{"compound": "GaIn3O6", "space_group": "#146", "system": "shear strain of +1.5% between the [11-20] and [0001] directions", "method": "LDA", "electron effective mass [mₑ]": 0.14}
{"compound": "GaAl3N4", "space_group": "P3m1", "system": "+1.5% biaxial strain in the (0001) plane", "method": "PW91", "electron effective mass [mₑ]": 0.25}
{"compound": "O4Sn3Zn", "space_group": "#99", "method": "optB88-vdW", "electron effective mass [mₑ]": 0.50}
{"compound": "HfZr3O8", "space_group": "P-42m", "system": "-2% biaxial strain in the (110) plane", "method": "PBE", "electron effective mass [mₑ]": 0.87}
{"compound": "Mo3S4Se4W", "space_group": "#156", "method": "PBE+D3(BJ)", "electron effective mass [mₑ]": 0.60}
{"compound": "InN8Sc7", "space_group": "#12", "system": "under uniaxial strain of +2.25% in the [010] direction, other dimensions fixed", "method": "LDA", "electron effective mass [mₑ]": 0.28}
{"compound": "CdMgO4Zn2", "space_group": "#6", "method": "PBE", "electron effective mass [mₑ]": 0.17}
{"compound": "AlBN2", "space_group": "#8", "system": "-0.5% equibiaxial strain in (001)", "method": "PBE", "electron effective mass [mₑ]": 0.76}
{"compound": "FeHf2LiO6", "space_group": "#38", "method": "r2SCAN", "remark": "not the ground state; doubtful", "electron effective mass [mₑ]": 4.84}
{"compound": "La3O6Y", "space_group": "#6", "system": "-0.5% equibiaxial strain in (001)", "method": "PBEsol", "electron effective mass [mₑ]": 1.20}
{"compound": "BIn4P5", "space_group": "#8", "system": "+1% equibiaxial strain in (001)", "method": "PBE", "remark": "doubtful: the gap is so narrow that the bands may be inverted", "electron effective mass [mₑ]": 0.29}
{"compound": "GaAl2P3", "space_group": "Cc", "system": "+3.6% biaxial strain in the (010) plane", "method": "LDA", "remark": "doubtful", "electron effective mass [mₑ]": 0.34}
{"compound": "Al2AsGa6P7", "space_group": "#156", "system": "+2.25% equibiaxial strain in (0001)", "method": "WC", "electron effective mass [mₑ]": 0.17}
{"compound": "CGe2O6", "space_group": "#21", "system": "at the lattice parameters of Si2CO6", "method": "LDA", "electron effective mass [mₑ]": 0.54}
{"compound": "BiSbSe2Te", "space_group": "R3m", "method": "r2SCAN+D3(BJ)", "electron effective mass [mₑ]": 0.15}
{"compound": "Al2LuO6Y", "space_group": "#155", "method": "PBE", "electron effective mass [mₑ]": 0.63}